compound & symmetry & system & functional & remark & result & experimental value \\
\hline
VS$_2$ & - & two-dimensional crystal, double layer, interlayer rotation 180°, S–S eclipsed across the interface & DFT-LDA & doubtful & binding energy of the two layers 0.165 J/m² & - \\
ZrHfCN & P4/mmm & - & MACE-MPA-0 (machine-learned potential) & - & formation energy -1.44 eV/atom & - \\
Si$_2$CGe & Pmn2$_1$ & - & GFN1-xTB (tight binding) & - & volume 17.0 Å³/atom & - \\
TiReS2Se2 & P3m1 & - & DFT-LDA & - & density of states within about 0.4 eV of the Fermi level 0.667 states/eV per atom; largest spin moment on one atom 0.001 μB & - \\
SnSe$_2$ & - & two-dimensional crystal, parallel-stacked bilayer, Se on top of Sn & HSE06@PBE & - & calculated band gap 1.05 eV & - \\
SnPbSSe & P3m1 & superlattice with a 2 + 2 repeat & vdW-DF-cx & doubtful: it includes the strain energy of another functional's geometry & formation energy -0.55 eV/atom & - \\
RuOs & P-6m2 & 3 + 3 superlattice & PW91 & - & volume 14.1 Å³/atom & - \\
WMoSe$_2$S$_2$ & P-6m2 & superlattice with a 2 + 2 repeat & GFN1-xTB (tight binding) & doubtful: it relaxed to a cell whose proportions differ from the given one's by over 8% & volume 18.2 Å³/atom & - \\
BaSrZrSnO$_6$ & P4mm & superlattice with a 1 + 1 repeat & DFT (PBEsol) & - & volume 14.1 Å³/atom & - \\
Sc$_2$AlGaN$_4$ & P4/mmm & superlattice with a 1 + 1 repeat & DFT (PBEsol) & - & volume 10.2 Å³/atom & - \\
GeSSe & P3m1 & - & r²SCAN+D3(BJ) & - & shear modulus (Hill average) 24.65 GPa; Young's modulus (Hill average) 61.20 GPa; elastic constant C11 150.6 GPa; elastic constant C12 42.83 GPa; elastic constant C13 10.68 GPa; elastic constant C33 31.72 GPa & - \\
YPtZn & I4mm & - & DFT (PBEsol) & - & lattice constant a 3.507 Å; lattice constant c 9.043 Å; density 10.43 g/cm³; mean distance to the nearest neighbour 2.793 Å; mean distance from Pt to its 14 nearest neighbours 3.078 Å & - \\
CoPtPdNi & Pmmm & - & r²SCAN+rVV10 & - & density of states within about 0.4 eV of the Fermi level 0.922 states/eV per atom; spin polarisation near the Fermi level -68.72 %; largest spin moment on one atom 2.293 μB & - \\
Ni7Si4 & P-6m2 & - & optB88-vdW & doubtful: it includes the strain energy of another functional's geometry & formation energy -0.39 eV/atom & - \\
MnFeS2O8 & C2/m & 1 + 1 superlattice & PBE+U & - & volume 12.0 Å³/atom & - \\
chalcopyrite CdGeAs$_2$ & - & - & PBE+D3(BJ) & - & formation energy -0.04 eV/atom & formation enthalpy -0.168 eV/atom \\